According to r2SCAN on HSE06 geometries, Cu on Ti's site in tetragonal SrTiO3 (I4/mcm) (charge -1, spin 1, about C1 symmetry, nucleus: Ti with 6 O at 1.87 to 2.04 Å, 3.85 Å from the atom with the most spin, mean of 3 alike) (remark: hardly checked against measurements for such a metal; some of the distortion may be the host's own; in a test radical the isotropic part was over 25% off the all-electron value) has a ⁴⁷Ti Fermi contact term a_iso of -5.99 MHz and a ⁴⁷Ti anisotropic hyperfine coupling b (A∥ = a + 2b) of -0.79 MHz.
At the DD-PBE0 on HSE06 geometries level, Cu_Ti in rutile (O2Ti) (charge 0, spin 3/2, about C1 symmetry, nucleus: Ti with 6 O at 1.88 to 2.10 Å, 3.49 Å from the atom with the most spin) (remark: hardly checked against measurements for such a metal; a lower, rearranged state exists) shows a ⁴⁷Ti Fermi contact term a_iso of -0.63 MHz and a ⁴⁷Ti anisotropic hyperfine coupling b (A∥ = a + 2b) of -0.16 MHz.
According to HSE, Ti_Hf in monoclinic HfO2 (P21/c) (charge -1, spin 1/2, about C1 symmetry, nucleus: Ti with 7 O at 2.03 to 2.32 Å, part of the defect and with the most spin) (remark: transition-metal guests' couplings missed their lab check; much of the isotropic part may be the PAW potential's error; the orbital term is left out, and may be large) has a ⁴⁷Ti Fermi contact term a_iso of 43.4 MHz.
According to r2SCAN on HSE06 geometries, Ti_Zr in monoclinic O2Zr (P21/c) (charge +1, spin 1/2, about C1 symmetry, nucleus: Ti with 7 O at 1.86 to 2.29 Å, part of the defect, 2.07 Å from the atom with the most spin) (remark: transition-metal guests' couplings missed their lab check; a lower, rearranged state exists; much of the isotropic part may be the PAW potential's error; the orbital term is left out, and may be large; in a test radical the isotropic part was over 25% off the all-electron value) has a ⁴⁷Ti Fermi contact term a_iso of 5.21 MHz.
According to PBEsol on HSE06 geometries, Ti_Si in beta-N4Si3 (charge -1, spin 1/2, about Cs symmetry, nucleus: Ti with 4 N at 1.93 to 1.99 Å, part of the defect and with the most spin) (remark: transition-metal guests' couplings missed their lab check; much of the isotropic part may be the PAW potential's error; the orbital term is left out, and may be large) has a ⁴⁷Ti Fermi contact term a_iso of 23.5 MHz.
According to HSE, the Vac_C–Ti_Si center in 4H-CSi (4H polytype, charge -1, spin 1/2, on the hexagonal site of C and the quasi-cubic site of Si, about Cs symmetry, nucleus: Ti with 3 C at 2.07 to 2.19 Å and 1 Si at 2.63 Å, part of the defect and with the most spin) (remark: transition-metal guests' couplings missed their lab check; much of the isotropic part may be the PAW potential's error; the orbital term is left out, and may be large) has a ⁴⁷Ti Fermi contact term a_iso of -0.27 MHz.
At the DD-PBE0 on HSE06 geometries level, Ti_Si in sinoite (N2OSi2) (charge -1, spin 1/2, about C1 symmetry, nucleus: Ti with 1 O at 1.84 Å and 3 N at 1.95 to 1.97 Å, part of the defect and with the most spin) (remark: transition-metal guests' couplings missed their lab check; much of the isotropic part may be the PAW potential's error; the orbital term is left out, and may be large) shows a ⁴⁷Ti Fermi contact term a_iso of 36.3 MHz.
At the PBEsol on HSE06 geometries level, Ti_Ga in wurtzite GaN (charge 0, spin 1/2, about Cs symmetry, nucleus: Ti with 4 N at 1.99 to 2.04 Å, part of the defect and with the most spin) (remark: transition-metal guests' couplings missed their lab check; much of the isotropic part may be the PAW potential's error; the orbital term is left out, and may be large) shows a ⁴⁷Ti Fermi contact term a_iso of 19.4 MHz.
According to DD-PBE0 on HSE06 geometries, Ti_i in Si-I (charge +1, spin 3/2, about Td symmetry, nucleus: Ti with 10 Si at 2.47 to 2.77 Å, part of the defect and with the most spin) (remark: transition-metal guests' couplings missed their lab check; much of the isotropic part may be the PAW potential's error; the orbital term is left out, and may be large) has a ⁴⁷Ti Fermi contact term a_iso of 10.8 MHz.